DFT results

Crystal; Space group; System; Theory; Remark; Result; expt.
Ba3HfF10; Cmcm; interstitial Ba; r2SCAN with HSE06 band edges; further charges may be stable; "zero-phonon line for hole capture in charge state +1 6.58 eV; lattice relaxation energy for hole capture by the +1 charge state 1.11 eV; mean energy of the phonons coupled to hole capture by a centre of charge +1 47 meV; lower limit of the Huang-Rhys parameter for hole capture at q = +1 23.9; classical barrier for nonradiative hole capture in charge state +1 6.71 eV; PL peak position for radiative hole capture by the +1 charge state 5.47 eV"; -
wurtzite cadmium(II) sulfide; -; (21-30)-oriented surface, CdS termination above CdS, from the bulk band edges; r2SCAN+rVV10; -; valence band maximum below the vacuum level 6.32 eV; CdS (P63mc): ionisation energy = 7.21 eV
Sr5Ga6O14; P21/c; self-trapped electron; DFT-r2SCAN; no self-trapped carrier was found; energy gain upon self-trapping 0.00 eV; -
Al4CON2; I-42m; (101)-oriented surface, a half layer of O termination above Al, from the bulk band edges; DFT-r2SCAN; -; EA 2.99 eV; -